Simulation summary

formula & case & functional & result \\
\hline
third transition state in the aqueous oxidation of the Ge-Si bond of Ge(OH)2F-SiH3 (a cluster model of SiGe) by H2O2 & 3 further explicit waters, etchant at 1 mol/L, multistep oxidation; at this point: H transfer & B3LYP-D4/C-PCM & Ge–Si distance to the leaving group 4.525 Å; absolute value of the imaginary frequency 604 cm⁻¹ \\
third intermediate in the aqueous cleavage of the Ge-Si bond of GeHF2-SiH3 (a cluster model of SiGe) by F⁻ & 3 further explicit waters, etchant at 1 mol/L, associative path; at this point: with the bond broken and a new group on the center & B3LYP-D4/C-PCM & Ge–Si distance to the leaving group 4.402 Å; d(Ge–O) of the new bond 2.019 Å; new bond–leaving group bond angle 45 deg \\
2nd TS for Ge-Si cleavage with HF$_2$⁻(aq) as the etching species and the Ge(GeH$_3$)$_2$(OH)-SiH$_3$ cluster standing in for SiGe & 3 further explicit waters, etchant at 1 mol/L, direct path with no adduct; at this point: H transfer & B3LYP-D4/C-PCM & Ge–Si distance to the leaving group 4.008 Å; absolute value of the imaginary frequency 362 cm⁻¹ \\
second saddle point along the reaction path for Ge–Si bond rupture by HF in water-solvated Ge(OH)$_3$-SiH$_3$ (cluster model for SiGe) & 3 further explicit waters, etchant at 1 mol/L, associative path; at this point: Ge-Si breaks & B3LYP-D4/C-PCM & Ge–Si distance to the leaving group 3.581 Å; absolute value of the imaginary frequency 79 cm⁻¹ \\
first-formed intermediate in the aqueous reaction of OH⁻ with the SiGe model cluster Ge(SiH$_3$)$_2$F-SiH$_3$ that breaks the germanium–silicon bond & 3 further explicit waters, etchant at 1 mol/L, associative path; at this point: adduct & B3LYP-D4/C-PCM & Ge–Si distance to the leaving group 2.383 Å; d(Ge–O) of the new bond 1.957 Å; new bond–leaving group bond angle 102 deg \\
transition state in the aqueous cleavage of the Ge-Si bond of Ge(GeH3)(SiH3)(OH)-SiH3 (a cluster model of SiGe) by HF & 3 further explicit waters, etchant at 1 mol/L, direct path with no adduct; at this point: Ge-F forms, Ge-Si breaks and 2 H transfers & B3LYP-D4/C-PCM & Ge–Si distance to the leaving group 3.633 Å; absolute value of the imaginary frequency 682 cm⁻¹; d(Ge–F) of the forming bond 1.845 Å; attack angle relative to the bond to the leaving group 173 deg \\
the first intermediate in the aqueous oxidation of the Ge-Si bond of Ge(OH)2F-SiH3 (a cluster model of SiGe) by H2O2 & 3 further explicit waters, etchant at 1 mol/L, multistep oxidation; at this point: with the bond whole & B3LYP-D4/C-PCM & Ge–Si distance to the leaving group 2.602 Å \\
the second intermediate in the aqueous cleavage of the Ge-Si bond of Ge(SiH3)(OH)2-SiH3 (a cluster model of SiGe) by F⁻ & 4 further explicit waters, etchant at 1 mol/L, associative path; at this point: with the bond broken and a new group on the center & B3LYP-D4/C-PCM & Ge–Si distance to the leaving group 3.931 Å; d(Ge–F) of the new bond 1.792 Å; new bond–leaving group bond angle 150 deg \\
first transition state encountered when aqueous F⁻ breaks the Ge-Si bond of Ge(SiH$_3$)(OH)$_2$-SiH$_3$ (a cluster representing SiGe) & 4 further explicit waters, etchant at 1 mol/L, associative path; at this point: Ge-F forms & B3LYP-D4/C-PCM & Ge–Si distance to the leaving group 2.385 Å; absolute value of the imaginary frequency 122 cm⁻¹; d(Ge–F) of the forming bond 2.541 Å; attack angle relative to the bond to the leaving group 75 deg \\
the intermediate in the aqueous cleavage of the Ge-Si bond of GeH(SiH3)F-SiH3 (a cluster model of SiGe) by HF & 3 further explicit waters, etchant at 1 mol/L, associative path; at this point: adduct & B3LYP-D4/C-PCM & Ge–Si distance to the leaving group 2.391 Å \\
the first intermediate in the aqueous oxidation of the Ge-Si bond of Ge(SiH3)(OH)2-SiH3 (a cluster model of SiGe) by peracetic acid & 3 further explicit waters, etchant at 1 mol/L, multistep oxidation; at this point: adduct & B3LYP-D4/C-PCM & Ge–Si distance to the leaving group 2.399 Å \\
third transition state in the aqueous oxidation of the Ge-Si bond of Ge(SiH3)F2-SiH3 (a cluster model of SiGe) by HO2⁻ & 3 further explicit waters, etchant at 1 mol/L, multistep oxidation; at this point: Ge-O forms and O-O breaks & B3LYP-D4/C-PCM & Ge–Si distance to the leaving group 4.718 Å; absolute value of the imaginary frequency 424 cm⁻¹; d(Ge–O) of the forming bond 2.620 Å; attack angle relative to the bond to the leaving group 24 deg \\